Calculated properties

second transition state in the aqueous cleavage of the Ti-N bond of Ti(OH)3-NHTi(OH)3 (a cluster model of the oxidised surface of a nitride of Ti) by H3PO4, 3 further explicit waters, etchant at 1 mol/L, a path on which the metal first binds the new group; at this point: Ti-N breaks by ωB97M-V/SMD//B3LYP-D4 -> Ti-N Wiberg bond order (bond to the leaving group) 0.06, q_IAO(central Ti) 1.51 e, charge of the departing N atom in the intrinsic atomic orbital basis -0.90 e
2H-WSe2 (space group P6_3/mmc, hexagonal), Ru interstitial (Ru_i) by r²SCAN+rVV10 with HSE06 band edges (remark: a lower state may be missing) -> ZPL energy for hole capture by the -1 charge state 0.92 eV, Franck–Condon shift for hole capture at charge -1 0.10 eV, average phonon energy ⟨ħω⟩ for hole trapping at a defect of charge -1 27 meV, Huang–Rhys factor (lower bound) for hole capture in the -1 charge state 3.6, classical barrier for nonradiative hole capture in charge state -1 1.77 eV, emission bandwidth at 300 K for hole capture by a center of charge -1 0.17 eV